Simulation summary

| crystal | space group | functional | incompressibility [GPa] |
|---|---|---|---|
| WMo2Co2 | I4mm | PET-OMat-S (machine-learned potential) | 237 |
| Ca₃PClIBr | Pmmm | HSE06 hybrid DFT | 37 |
| Am4As3P | Pm-3m | DFT (PBEsol) | 77 |
| BaMg₂S₃ | Immm | MACE-MPA-0 (machine-learned potential) | 53 |
| WRu₂Al | P4/mmm | DFT (PBEsol) | 271 |
| Ti3VRu8Ni4 | I4/mmm | DFT (PBEsol) | 262 |
| Ca₂MnRe₃O₁₆ | Cm | PET-OMAD-S+D3(BJ) (machine-learned potential) | 23 |
| CaRuSn | P4/nmm | PET-OMAD-S (machine-learned potential) | 58 |
| Pt₂Pd₃Zn₂ | C2/m | MACE-MPA-0 (machine-learned potential) | 162 |
| Sr₂Pd₂Bi₃ | C2/m | PET-MAD-S 1.6 (machine-learned potential) | 48 |
| Mn₅Ir | P6̄2m | MACE-MPA-0 (machine-learned potential) | 179 |
| Li₂CaBr₄ | C2/m | r2SCAN meta-GGA | 15 |
| AuIn₈ | I4/mmm | DFT (PBEsol) | 50 |
| SrPdSb | P-6m2 | PET-OMat-S (machine-learned potential) | 55 |
| Ca2IrRhGa | C2 | DFT (PBEsol) | 94 |
| InAlSb₂ | P3m1 | DFT (PBEsol) | 48 |